Calculated properties

DFT-PBEsol predicts that lanthanum scandium aluminum oxide (LaScAl₂O₆) [I4̄2m, No. 121] has a computed band gap of 3.1 eV.